Calculated properties

1. bare TiN(100) versus amorphous SiO2 with 4.1 OH per nm², initial uptake of bis(tert-butylimido)bis(dimethylamido)molybdenum after the inhibitor bis(dimethylamino)dimethylsilane (100 Pa; a full layer wherever it stays), precursor pressure at the surface 10 Pa: transition-state theory on optB88-vdW//r2SCAN+rVV10 (no better than guessing on published processes) (remark: r2SCAN+rVV10 missed its lab check on sticking probabilities; first steps on ideal surfaces, not a film's selectivity; one patch of a glass that a learned potential made; the slab has a lower form; this approach missed its lab check on selectivity; uptake on SiO2 is rough; uptake on TiN(100) may be too low) log10 of the uptake rate on TiN(100) over that on SiO2 (350 °C) 11.2